When ZnAgSr₄ [No. 123] is calculated with r2SCAN, the CIE L* is 86, the CIELAB a* is -6, the CIELAB b* is 22 and the C* value in CIELAB color space is 23.
When NiNaRb₂Br₆ [No. 166] is calculated with r2SCAN+U+rVV10, the plasma frequency is 1.26 eV, the root-mean-square Fermi velocity is 1.89 ×10⁵ m/s, the ρ_0λ product is 67.4 ×10⁻¹⁶ Ω m², the plasma frequency along the direction where it is lowest is 0.43 eV, the largest intraband plasma frequency is 1.51 eV and the ρ_0λ along the best axis is 49.2 ×10⁻¹⁶ Ω m².